Computed values

Formula & Symmetry & System & Theory & Remark & Result \\
\hline
(100) Mg8In3 surface & C2/m, no. 12 & 9.6 Å slab & DFT-LDA & doubtful: it includes the strain energy of another functional's geometry & surface formation energy 0.91 J/m2 \\
CsNa2TaSe4 & I-42m, no. 121 & - & B1WC & - & calculated band gap E_g 3.00 eV \\
(100) CoNi3Cu2 surface & Pmn2_1, no. 31 & 4.9 Å slab & GGA-PBEsol & - & magnetization M 0.62 μB per atom \\
TlNbOBr4 & C2 & sheet, 1 layer & r²SCAN & - & VBM depth below vacuum 6.92 eV \\
Fe4Pt4Pd2MnNi5 & P2/m, no. 10 & - & HSE & - & DOS within ~0.4 eV of E_F 0.203 states/eV per atom; DOS spin polarization near E_F -16.16 %; largest on-site spin moment 4.180 μ_B \\
(11-20) PdNiIn3 surface & P-3m1, no. 164 & 6.7 Å slab & HSE12s & doubtful: it includes the strain energy of another functional's geometry & surface formation energy 0.97 J/m2 \\
BaMgO2 & Pnma & (001) surface, 6.0 Å film & HISS+SOC & - & calculated smallest direct gap 4.787 eV \\
Mg3Pd4Al2 & P-3m1, no. 164 & neutral aluminum antisite on the palladium site (Al_Pd) (8-fold site), 36-atom simulation cell, with respect to the elemental phases & r2SCAN+SOC & doubtful: it includes the strain energy of another functional's geometry & formation enthalpy 1.44 eV \\
Mg3La3AuIn2 & P31m, no. 157 & mercury substitutional on indium (Hg_In), site fraction 1/12 & HSE12s & - & DOS within ~0.4 eV of E_F 0.729 states/eV per atom \\
TiNb & I4/mmm & (110) surface, 4.9 Å film & GGA-PBEsol & - & DOS within ~0.2 eV of E_F 1.268 states/eV per atom \\
TiVCl6 & C2/m & Mn substituting for V, 1 in 4 & rVV10 & - & total spin magnetic moment of the cell 2 μ_B; largest on-site spin moment 4.314 μ_B \\
PdCuZn2 & P4/mmm & neutral Pd vacancy, 32-atom cell & N12-SX & - & DOS within ~0.4 eV of E_F 0.254 states/eV per atom \\